Calculated properties

| Compound | Symmetry | Case | Method | Remark | Result |
|---|---|---|---|---|---|
| Si | - | Ga_{Si}–Fe_{i}, net spin 4 μB at charge +1 and 3 μB at charge 0 | HSE06 | the carrier changes its orbital on the way; such barriers missed their lab check, and real ones can be far lower | non-radiative electron-capture barrier by Marcus theory, starting from charge state +1 2.09 eV; Marcus barrier height for hole trapping at the defect with charge 0 0.07 eV |
| monoclinic Ga2O3 | - | Hf_{Ga}–V_{Ga}, on the Ga site with 4 O neighbours at a mean 1.84 Å and the Ga site with 4 O neighbours at a mean 1.84 Å, net spin 2 μB at charge +2 and 1 μB at charge +1 | HSE06 | one charge is never the lowest (negative U); the pair isn't bound at some charges; the carrier changes its orbital on the way; one vibration describes it poorly; such barriers missed their lab check, and real ones can be far lower | non-radiative electron-capture barrier by Marcus theory, starting from charge state +2 0.12 eV |
| 4H-SiC | P63mc | N_{C}–V_{C}, on the hexagonal site of C and the quasi-cubic site of C, net spin 1 μB at charge +2 and 0 μB at charge +1 | HSE06 | the pair isn't bound at some charges; other motions may carry the capture; such barriers missed their lab check, and real ones can be far lower | non-radiative electron-capture barrier by Marcus theory, starting from charge state +2 0.42 eV |
| bixbyite In2O3 | Ia-3 | Zn on In's site next to interstitial H, on the In site with 6 O neighbours at a mean 2.19 Å, net spin 1 μB at charge +1 and 0 μB at charge 0, in a metastable form at charge 0 | r2SCAN | from an extrapolated curve; such barriers missed their lab check, and real ones can be far lower | non-radiative electron-capture barrier by Marcus theory, starting from charge state +1 0.61 eV |
| monoclinic ZrO2 | P21/c | C on O's site, on the O site with 3 Zr neighbours at a mean 2.09 Å, net spin 1 μB at charge +5 and 0 μB at charge +4, in a metastable form at charge +4 | HSE06 | it has rearranged away from the named sites; one charge is never the lowest (negative U); such barriers missed their lab check, and real ones can be far lower | non-radiative electron-capture barrier by Marcus theory, starting from charge state +5 0.15 eV |
| AlN | - | Ir_{Al}, net spin 1 μB at charge +1 and 2 μB at charge 0 | DD-r2SCAN | such barriers missed their lab check, and real ones can be far lower | Marcus barrier height for hole trapping at the defect with charge 0 1.28 eV |
| anatase (TiO2) | - | N_{O}, net spin 2 μB at charge +3 and 1 μB at charge +2, in a metastable form at charge +2 | HSE06 | one charge is never the lowest (negative U); such barriers missed their lab check, and real ones can be far lower | non-radiative electron-capture barrier by Marcus theory, starting from charge state +3 0.01 eV |
| GaAs | - | V_{As}–H_{i}, net spin 0 μB at charge +2 and 1 μB at charge +1, in a metastable form at charge +1 | DD-r2SCAN | one charge is never the lowest (negative U); such barriers missed their lab check, and real ones can be far lower | Marcus barrier height for hole trapping at the defect with charge +1 0.03 eV |